PET-MAD-S 1.6 (machine-learned potential) gives the (010) face of NbZrHfN3 in #44 (9.0 Å thin film) a surface energy of 1.31 J m⁻².

DFT (PBEsol) gives a (11-20) film of MoC (about 7 Å thick, with Si for the outermost C) a mean nearest-neighbor separation of 2.235 Å, a distance between the outermost atomic planes of 6.978 Å and a dNN between a substituted site and the rest of the film of 2.578 Å.